Simulation summary

Compound  Space group  Case  Theory  Result
Sc$_2$GeTe  P6$_3$/mmc  -  DFT-LDA  V/N 22 Å³ per atom
Ce$_2$N$_2$Se  P$\bar{3}$m1  -  r2SCAN meta-GGA  V/N 19 Å³ per atom
Mg$_2$Hf$_5$Zr$_3$Zn$_2$  Imm2  -  HSEsol  density of electronic states g(E) within roughly 0.4 eV on either side of the Fermi level 0.560 states/eV per atom
KNa2Sb  Fm-3m  -1.6% biaxial strain in the (001) plane  PET-MAD-S 1.6 (machine-learned potential)  mean κ$_{lat}$ (T = 300 K) 1.754 W/m·K; phonon thermal conductivity perpendicular to the c-axis at room temperature 1.782 W/m·K; κ$_L$ along the c axis at room temperature 1.698 W/m·K; directionally averaged lattice thermal conductivity at room temperature without isotope scattering 1.758 W/m·K